Computed values

Al(N(CH3)2)(acac) adsorbed on Al/Cu-terminated θ-CuAl2(101) (acac: acetylacetonate) was studied in rev-vdW-DF2, where its longest Al-O bond length within the adsorbate equals 1.83 Å, its longest C-O bond length within the adsorbate equals 1.50 Å, its Al-N bond length within the adsorbate equals 1.96 Å and its longest C-N bond length within the adsorbate equals 1.49 Å.